Within transition-state theory on rev-vdW-DF2//r²SCAN+rVV10, the reaction O-La(iPrCp)2* + O3 → O-La(iPrCp)(iPrCpO3)* (oxidant's insertion; following O-H* + La(iPrCp)3 → O-La(iPrCp)2* + iPrCpH; the grafted La is bonded to two O and two OH of the surface) on α-cristobalite SiO2(101) with single silanols (one OH per surface Si) at 4.9 per nm² (1.63 nm² cell) (remark: not checked against measurements; a barrierless path may exist; a higher saddle may lie on the way; one determinant describes ozone poorly; the reference surface relaxed to a lower form) is found to have a log10 of the rate of crossing the barrier in s⁻¹ (from the gas at 1 Torr, per free site, 100 °C) of 0.4, a log10 of the rate of crossing the barrier in s⁻¹ (from the gas at 1 Torr, per free site, 200 °C) of 0.6, a log10 of the rate of crossing the barrier in s⁻¹ (from the gas at 1 Torr, per free site, 300 °C) of 0.7 and a log10 of the rate of crossing the barrier in s⁻¹ (from the gas at 1 Torr, per free site, 400 °C) of 0.9.